At the Meep, on r²SCAN with the gap of HSE06 level, Sr3Ga4O9 (space group Cmm2, no. 35) shows a 193 nm extinction ratio as a wire-grid polarizer of 7.7 dB and a WGP transmittance at 193 nm of 62 %.
At the Meep, on r²SCAN with the gap of HSE06 level, SrAlGeH (space group P3m1, no. 156) shows a 193 nm extinction ratio as a wire-grid polarizer of 11.9 dB and a WGP transmittance at 193 nm of 28 %.
According to Meep, on r²SCAN, TlScS2 (space group P63/mmc) (gap: own, wavelength: 193, period: 100, width: 30, height: 150) has a 193 nm extinction ratio as a wire-grid polarizer of 15.3 dB and a WGP transmittance at 193 nm of 28 %.
At the Meep, on r²SCAN with the gap of HSE06 level, cubic KOsO3 shows a 193 nm extinction ratio as a wire-grid polarizer of 5.8 dB and a WGP transmittance at 193 nm of 39 %.
At the Meep, on r²SCAN level, ordered Ga0.5Al0.5O (space group R-3m, no. 166) shows a 193 nm extinction ratio as a wire-grid polarizer of 10.0 dB and a WGP transmittance at 193 nm of 38 %.
At the an index that was given by hand level, KAg2As2 (space group I4/mmm, no. 139) (gap: HSE06, wavelength: 193, period: 100, width: 30, height: 150) (remark: with an index that was given by hand) shows a 193 nm extinction ratio as a wire-grid polarizer of 19.2 dB, a WGP transmittance at 193 nm of 27 %, an index of refraction of the film at 193 nm of 1.58 and a k (film, λ = 193 nm) of 1.61.
According to Meep, on r²SCAN with the gap of HSE06, Bi3AsTe6 (space group R3m, no. 160) has a 193 nm extinction ratio as a wire-grid polarizer of 8.3 dB and a WGP transmittance at 193 nm of 22 %.
At the Meep, on r²SCAN level, Tb2AlGe3 (space group Pnma, no. 62) shows a 193 nm extinction ratio as a wire-grid polarizer of 15.7 dB and a WGP transmittance at 193 nm of 31 %.